First-principles data

Crystal; Method; Remark; Result
isolated Co adatom on Pt(111) covered with 0.25 ML of I; PBEsol; the added element's arrangement is assumed; "distance to the nearest Pt atom (at the easiest hop's saddle) 2.39 Å; height above the clean surface's outermost atom (at the easiest hop's saddle) -0.36 Å; Bader charge (at the easiest hop's saddle) 0.51 e; magnitude of its Hirshfeld spin moment (at the easiest hop's saddle) 2.02 μB"
a single W adatom on Cu(111) with Pt in a quarter of its top layer; r2SCAN+rVV10; "the adatom is metastable, as it's lower once it enters or rearranges the surface; the added element's arrangement is assumed"; "distance to the nearest Pt atom (at its lowest site) 2.48 Å; height above the clean surface's outermost atom (at its lowest site) 1.92 Å; Bader charge (at its lowest site) 0.48 e; magnitude of its Hirshfeld spin moment (at its lowest site) 3.29 μB"